Calculated properties

1. Rh<sub>3</sub>Pd<sub>3</sub>Zn<sub>3</sub>InGa<sub>2</sub> (space group Cmm2), at 2 GPa: r2SCAN meta-GGA D(E) averaged from about 0.4 eV below to about 0.4 eV above E<sub>F</sub> 0.325 states/eV per atom
2. Ag<sub>2</sub>Pd<sub>2</sub>AuSn (space group P1): HSE06 hybrid DFT D(E) averaged from about 0.4 eV below to about 0.4 eV above E<sub>F</sub> 0.266 states/eV per atom, frequency of the highest optical mode at Γ in the computed cell 170.5 cm-1, excess enthalpy over a mechanical mixture of C2 Ag<sub>4</sub>AuSn and C2 Pd<sub>4</sub>AuSn -41.76 meV atom⁻¹
3. Sr<sub>2</sub>Mg<sub>2</sub>Zn<sub>3</sub>AgSi<sub>4</sub> (space group Cm): HSE06 hybrid DFT D(E) averaged from about 0.4 eV below to about 0.4 eV above E<sub>F</sub> 0.197 states/eV per atom
4. Y<sub>3</sub>LuAl<sub>4</sub> (space group Im-3m): DFT-LDA D(E) averaged from about 0.4 eV below to about 0.4 eV above E<sub>F</sub> 0.414 states/eV per atom, excess enthalpy over a mechanical mixture of Pm-3m YAl and Pm-3m LuAl 5.935 meV atom⁻¹
5. Sc<sub>4</sub>RuIr<sub>3</sub> (space group Im-3m): r2SCAN meta-GGA D(E) averaged from about 0.4 eV below to about 0.4 eV above E<sub>F</sub> 0.292 states/eV per atom, Hill shear modulus 86.07 GPa, modulus of elasticity (Hill average) 221.8 GPa, frequency of the highest optical mode at Γ in the computed cell 292.3 cm-1, excess enthalpy over a mechanical mixture of Pm-3m ScIr and Pm-3m ScRu -42.22 meV atom⁻¹, Poisson's ratio ν<sub>H</sub> in the Hill approximation 0.288
6. TiTa<sub>5</sub>C<sub>6</sub> (space group P-3m1): HSE06 hybrid DFT D(E) averaged from about 0.4 eV below to about 0.4 eV above E<sub>F</sub> 0.250 states/eV per atom
7. Ti<sub>4</sub>NiAg (space group P4/mmm): optB86b-vdW D(E) averaged from about 0.4 eV below to about 0.4 eV above E<sub>F</sub> 0.801 states/eV per atom
8. Ge<sub>2</sub>Si<sub>3</sub>C<sub>2</sub> (space group R3m): GFN1-xTB (tight binding) D(E) averaged from about 0.4 eV below to about 0.4 eV above E<sub>F</sub> 0.134 states/eV per atom
9. Y2ZnIn (space group I4/mmm): LDA (VWN) D(E) averaged from about 0.4 eV below to about 0.4 eV above E<sub>F</sub> 0.705 states/eV per atom
10. Ti3MoCo2 (space group P4/mmm): r2SCAN meta-GGA D(E) averaged from about 0.4 eV below to about 0.4 eV above E<sub>F</sub> 0.875 states/eV per atom, frequency of the highest optical mode at Γ in the computed cell 321.7 cm-1
11. BaSr<sub>3</sub>Ni<sub>4</sub>Si<sub>4</sub> (space group I4mm), +2.25% biaxial strain in the (100) plane: HSEsol D(E) averaged from about 0.4 eV below to about 0.4 eV above E<sub>F</sub> 0.521 states/eV per atom, mean biaxial stress (tension positive) 1.349 GPa
12. Nb<sub>10</sub>CoRh (space group C2/m), +3% biaxial strain in the (100) plane: v2-sregTM D(E) averaged from about 0.4 eV below to about 0.4 eV above E<sub>F</sub> 0.982 states/eV per atom
13. HfNb<sub>3</sub>Ru<sub>2</sub>Zn<sub>2</sub> (space group I4mm): r2SCAN+SOC D(E) averaged from about 0.4 eV below to about 0.4 eV above E<sub>F</sub> 0.739 states/eV per atom
14. B2 CoAl: DFT (PBEsol) D(E) averaged from about 0.4 eV below to about 0.4 eV above E<sub>F</sub> 0.505 states/eV per atom, Hill shear modulus 126.3 GPa, modulus of elasticity (Hill average) 311.5 GPa, frequency of the highest optical mode at Γ in the computed cell 370.8 cm-1, Poisson's ratio ν<sub>H</sub> in the Hill approximation 0.233, speed of sound (longitudinal, polycrystalline) 7.562 km/s [observed: Young's modulus 294 GPa (B2)]
15. B<sub>3</sub>Al<sub>3</sub>P<sub>2</sub>Sb<sub>4</sub> (space group P3m1): HSE06 hybrid DFT D(E) averaged from about 0.4 eV below to about 0.4 eV above E<sub>F</sub> 0.267 states/eV per atom
16. SnSiTe<sub>3</sub> (space group P-31m): BEEF-vdW D(E) averaged from about 0.4 eV below to about 0.4 eV above E<sub>F</sub> 0.403 states/eV per atom
17. TaNbPt2Au8 (space group C2/m): SG4 D(E) averaged from about 0.4 eV below to about 0.4 eV above E<sub>F</sub> 0.685 states/eV per atom
18. CdAs2 (space group P-3m1): r2SCAN meta-GGA D(E) averaged from about 0.4 eV below to about 0.4 eV above E<sub>F</sub> 0.343 states/eV per atom
19. Ti6C3N2 (space group C2/m): DFT (PBEsol) D(E) averaged from about 0.4 eV below to about 0.4 eV above E<sub>F</sub> 0.347 states/eV per atom, Hill shear modulus 171.4 GPa, modulus of elasticity (Hill average) 412.5 GPa, Poisson's ratio ν<sub>H</sub> in the Hill approximation 0.203, speed of sound (longitudinal, polycrystalline) 9.566 km/s, shear sound speed (polycrystalline) 5.836 km/s
20. BaCdCu<sub>2</sub>O<sub>4</sub> (space group Cmmm): r2SCAN meta-GGA D(E) averaged from about 0.4 eV below to about 0.4 eV above E<sub>F</sub> 0.353 states/eV per atom, frequency of the highest optical mode at Γ in the computed cell 567.4 cm-1
21. PdNi<sub>2</sub>Cd<sub>3</sub> (space group P4/mmm): WC D(E) averaged from about 0.4 eV below to about 0.4 eV above E<sub>F</sub> 0.443 states/eV per atom
22. NbW3 (space group P4/mmm): DFT (PBEsol) D(E) averaged from about 0.4 eV below to about 0.4 eV above E<sub>F</sub> 0.406 states/eV per atom
23. Ca8AgPd3 (space group P422): DFT (PBEsol) D(E) averaged from about 0.4 eV below to about 0.4 eV above E<sub>F</sub> 0.673 states/eV per atom, Hill shear modulus 14.54 GPa, modulus of elasticity (Hill average) 38.67 GPa, elastic constant C<sub>11</sub> 65.84 GPa, elastic constant C<sub>12</sub> 28.65 GPa, elastic constant C<sub>13</sub> 28.68 GPa
24. ZrTi<sub>2</sub>N<sub>3</sub> (space group P-6m2): HSE06 hybrid DFT D(E) averaged from about 0.4 eV below to about 0.4 eV above E<sub>F</sub> 0.240 states/eV per atom